DFT results

Q: What does r2SCAN+rVV10 with HSE06 band edges give for trigonal PtSe₂(0001) deposited on trigonal MgCl₂(0001) (remark: this method failed a lab check: a barrier's change between two metals on one substrate)?
A: The n-type Schottky barrier height is 2.93 eV and the p-type Schottky barrier height is 4.07 eV.

Task: estimate the r2SCAN+rVV10 result for monoclinic Bi₂O₃(010) deposited on monoclinic Nb₂O₅(100), coincidence cell 2.
Answer: work of separation per unit area 0.835 J m⁻², minimum distance across the interface d_min 1.89 angstrom and interface dipole -2.17 eV

Task: estimate the r2SCAN+rVV10 with HSE06 band edges result for a tetragonal WO₃(001)/rock-salt KF(100) stack.
Answer: band offset VBM(WO₃) − VBM(KF) -0.817 eV and band offset CBM(WO₃) − CBM(KF) -7.55 eV

Task: estimate the r2SCAN+rVV10 result for cubic CaO(100) deposited on tetragonal SrO₂(001).
Answer: work of separation per unit area 1.25 J m⁻², minimum distance across the interface d_min 2.23 angstrom and interface dipole -0.751 eV

Q: What does HSE06 with r2SCAN's spin-orbit shift give for a BiTeCl/TeO₂ van der Waals heterostructure?
A: The calculated energy gap of TeO₂ is 3.67 eV.

Q: What does r2SCAN+rVV10 give for P63/mmc Ti(10-10) on Fm-3m NaBr(100)?
A: The minimum distance across the interface d_min is 2.69 angstrom and the interface dipole is 1.35 eV.

Task: estimate the DFT (r2SCAN) result for hexagonal hafnium zirconium oxide (HfZr₂O₃) (space group P6̄2m).
Answer: mean atomic volume 13 Å3/atom

Task: estimate the r2SCAN+rVV10 with HSE06 band edges result for Ir(001) on YVO4(100) (zircon structure).
Answer: n-type Schottky barrier height 0.810 eV

Task: estimate the r2SCAN+rVV10 with HSE06 band edges result for a rhombohedral Al₂O₃(0001)/rhombohedral InSe(0001) stack.
Answer: band offset VBM(Al₂O₃) − VBM(InSe) -1.10 eV and band offset CBM(Al₂O₃) − CBM(InSe) 5.97 eV

Task: estimate the HSE06+SOC result for In0.9375Ga0.0625As/GaAs0.125Sb0.875 on GaSb(001).
Answer: band offset CBM(GaAs₀.₁₂₅Sb₀.₈₇₅) − CBM(In₀.₉₃₇₅Ga₀.₀₆₂₅As) 0.714 eV, band offset VBM(In₀.₉₃₇₅Ga₀.₀₆₂₅As) − VBM(GaAs₀.₁₂₅Sb₀.₈₇₅) -0.517 eV, calculated energy gap of In₀.₉₃₇₅Ga₀.₀₆₂₅As 0.241 eV and calculated energy gap of GaAs₀.₁₂₅Sb₀.₈₇₅ 0.438 eV

Task: estimate the r2SCAN+rVV10 result for cubic CuBr(100) deposited on orthorhombic AgCuS(010).
Answer: work of separation per unit area 0.757 J m⁻², minimum distance across the interface d_min 2.15 angstrom and interface dipole 0.227 eV

Task: estimate the r2SCAN+rVV10 with HSE06 band edges result for a trigonal SrMg₂N₂(0001)/rhombohedral Ba₂BiSbO₆(0001) stack.
Answer: band offset VBM(SrMg₂N₂) − VBM(Ba₂BiSbO₆) 1.25 eV and band offset CBM(SrMg₂N₂) − CBM(Ba₂BiSbO₆) 1.49 eV